At the r2SCAN+rVV10 level, the HfSe2 monolayer supported on a polar α-In2Se3-like Ga2Se3 monolayer (1×1 on 1×1 cells, the polar layer strained to fit) (remark: not checked against measurements) shows a biaxial strain of the α-In2Se3-type Ga2Se3 layer of -0.74 % and an in-plane biaxial strain of the HfSe2 layer of 0.00 %.